Q: What does MACE-MPA-0 (machine-learned potential) give for Sr<sub>2</sub>RuS<sub>4</sub> (space group I4/mmm, #139)?
A: The G<sub>Hill</sub> is 15.22 GPa, the polycrystalline Young's modulus (Hill) is 42.35 GPa, the single-crystal elastic constant C11 is 99.84 GPa, the single-crystal elastic constant C12 is 66.65 GPa, the single-crystal elastic constant C13 is 38.46 GPa and the single-crystal elastic constant C33 is 99.51 GPa.

Task: estimate the LDA result for RuNiCoGa (space group F-43m, #216).
Answer: average DOS within approximately ±0.2 eV of the Fermi level 1.114 states/eV per atom, mean carrier speed at the Fermi energy 1.933 10⁵ m/s, electron spin polarization in an energy window around E<sub>F</sub> 19.36 % and maximum site-projected spin moment 0.941 μ_B

Q: What does LAK give for KH<sub>2</sub>PO<sub>3</sub>S (space group Cm, #8) ((001) in-plane biaxial strain of +3%)?
A: The direction-averaged hole mass m<sub>h</sub> (harmonic mean) is 5.985 m₀, the strain-induced change in total energy is 4.666 meV atom⁻¹ and the half-trace of the in-plane stress tensor (compression negative) is 2.014 GPa.

Task: estimate the LDA result for C<sub>4</sub>H<sub>2</sub>N<sub>10</sub>O<sub>7</sub> (space group Pc, #7) (P = 6 GPa) (remark: doubtful).
Answer: electron effective mass 3.32 m₀